Computed values

Within PET-OMat-S (machine-learned potential), Y2Ni2Te (P-6m2) is found to have a bulk modulus K of 76 GPa. Ba3Sr5Si16 (Pm) was studied in PBEsol, where its bulk modulus K equals 35 GPa. Within LDA, MgZnO2 (P-6m2) (+2.4% uniaxial strain along [1-100]) is found to have an energy difference ΔE with respect to the unstrained lattice of 1.961 meV per atom and a σ (uniaxial, tension positive) of 2.561 GPa. Within HSE06, Nb6Ga2C (P4/mmm) is found to have an E_f of -0.34 eV atom⁻¹.